{"formula": "the reaction TiF4(g) + Si2Cl6(g) + 5 H2(g) → TiSi2(s) + 6 HCl(g) + 4 HF(g)", "xc": "ωB97M-V with measured sublimation enthalpies and rev-vdW-DF2's formation energy of the solid", "remark": "this method missed its lab check", "change in enthalpy on reaction, ΔH, at 298 K [eV]": 7.55}
{"formula": "reaction Mo(acac)3(g) + 5/4 CH3CH2OH(g) → Mo(s) + 7/2 CH3CCC(CH3)O(g) + 15/4 H2O(g)", "case": "acac: acetylacetonate", "xc": "ωB97M-V with measured sublimation enthalpies", "remark": "this method missed its lab check", "change in enthalpy on reaction, ΔH, at 298 K [eV]": 7.38}
{"formula": "reaction Pt(CH3)3Cp(g) + 23 H2O2(g) → Pt(s) + 8 CO2(g) + 30 H2O(g)", "xc": "ωB97M(2) with measured sublimation enthalpies", "remark": "the same calculation in ωB97M-V missed its lab check", "change in enthalpy on reaction, ΔH, at 298 K [eV]": -77.78}
{"formula": "reaction MoOCl4(g) + 3 SiH3CH3(g) → MoSi2(s) + SiCl4(g) + CO(g) + 5 H2(g) + 2 CH4(g)", "xc": "ωB97M-V with measured sublimation enthalpies and rev-vdW-DF2's formation energy of the solid", "remark": "this method missed its lab check", "change in enthalpy on reaction, ΔH, at 298 K [eV]": -4.51}
{"formula": "RhAl(s) growth from the gas-phase reactants RhCl(CO)₂ + 2 Al(CH₃)₃ with Al(CH₃)₂Cl, 2 CO and 4 CH₃ as gaseous by-products", "xc": "ωB97M(2) with measured sublimation enthalpies and rev-vdW-DF2's formation energy of the solid", "remark": "the same calculation in ωB97M-V missed its lab check", "change in enthalpy on reaction, ΔH, at 298 K [eV]": 3.42}
{"formula": "the reaction W((CH3)3CN)2(N(CH3)2)2(g) + 2 Zn(C2H5)2(g) → W(s) + 2 Zn(g) + 2 CH3C(CH2)CH3(g) + 4 C2H4(g) + 4 HCN(g) + 7 H2(g)", "xc": "ωB97M(2) with measured sublimation enthalpies", "remark": "the same calculation in ωB97M-V missed its lab check", "change in enthalpy on reaction, ΔH, at 298 K [eV]": 11.96}
{"formula": "reaction Co(iPr-dad)2(g) + 2 SiH3CH3(g) → CoSi2(s) + 2 CH3CCH(g) + 4 C2H4(g) + 4 HCN(g) + 8 H2(g)", "case": "iPr-dad: 1,4-diisopropyl-1,4-diazabutadiene", "xc": "ωB97M(2) with measured sublimation enthalpies and rev-vdW-DF2's formation energy of the solid", "remark": "the same calculation in ωB97M-V missed its lab check", "change in enthalpy on reaction, ΔH, at 298 K [eV]": 11.47}
{"formula": "reaction 1/2 [Cu(Me-amd)]2(g) + 1/2 B2H6(g) → Cu(s) + BH2N(C(CH3)(NCH3))(CH3)(g) + 1/2 H2(g)", "case": "Me-amd: N,N'-dimethylacetamidinate", "xc": "ωB97M-V with measured sublimation enthalpies", "remark": "this method missed its lab check", "change in enthalpy on reaction, ΔH, at 298 K [eV]": -1.09}
{"formula": "reaction 6 Al(C2H5)3(g) + 1/2 [ScBr3]2(g) → Al3Sc(s) + 3 Al(C2H5)2Br(g) + 6 C2H4(g) + 6 C2H6(g)", "xc": "CCSD(T) with measured sublimation enthalpies and rev-vdW-DF2's formation energy of the solid", "change in enthalpy on reaction, ΔH, at 298 K [eV]": 0.33}